Computed values

We ran r2SCAN on IrAg2Zn8 (#71) and found that its Ir 5d projected DOS at the Fermi level (states/eV per Ir atom) is 0.47, its Ag 4d projected DOS at the Fermi level (states/eV per Ag atom) is 0.030 and its Zn 3d projected DOS at the Fermi level (states/eV per Zn atom) is 0.005.
We ran r2SCAN on Ta3VFe2 (P4/mmm) and found that its Ta 5d projected DOS at the Fermi level (states/eV per Ta atom) is 0.45, its V 3d projected DOS at the Fermi level (states/eV per V atom) is 0.66 and its Fe 3d projected DOS at the Fermi level (states/eV per Fe atom) is 0.44.
When BaCu3Se3 (#223) is calculated with r2SCAN, the Ba 5d projected DOS at the Fermi level (states/eV per Ba atom) is 0.014, the Cu 3d projected DOS at the Fermi level (states/eV per Cu atom) is 0.20 and the Se 4p projected DOS at the Fermi level (states/eV per Se atom) is 0.33.
When Ba10TiRu4O20 (Fmm2) is calculated with r2SCAN, the Ba 5d projected DOS at the Fermi level (states/eV per Ba atom) is 0.038, the Ti 3d projected DOS at the Fermi level (states/eV per Ti atom) is 0.001, the Ru 4d projected DOS at the Fermi level (states/eV per Ru atom) is 1.35 and the O 2p projected DOS at the Fermi level (states/eV per O atom) is 0.12.
We ran r2SCAN on V2Co9Ni (#123) and found that its V 3d projected DOS at the Fermi level (states/eV per V atom) is 0.51, its Co 3d projected DOS at the Fermi level (states/eV per Co atom) is 0.96 and its Ni 3d projected DOS at the Fermi level (states/eV per Ni atom) is 0.80.
We ran r2SCAN on Mg16Al12Ge (#160) and found that its Al 3p projected DOS at the Fermi level (states/eV per Al atom) is 0.31, its Ge 4s projected DOS at the Fermi level (states/eV per Ge atom) is 0.067 and its Ge 4p projected DOS at the Fermi level (states/eV per Ge atom) is 0.47.
When Fe3Ru (#59) is calculated with r2SCAN, the Fe 3d projected DOS at the Fermi level (states/eV per Fe atom) is 0.73 and the Ru 4d projected DOS at the Fermi level (states/eV per Ru atom) is 1.03.
When Y2AlGe (#38) is calculated with r2SCAN, the Y 4d projected DOS at the Fermi level (states/eV per Y atom) is 0.49, the Al 3p projected DOS at the Fermi level (states/eV per Al atom) is 0.19, the Ge 4s projected DOS at the Fermi level (states/eV per Ge atom) is 0.004 and the Ge 4p projected DOS at the Fermi level (states/eV per Ge atom) is 0.088.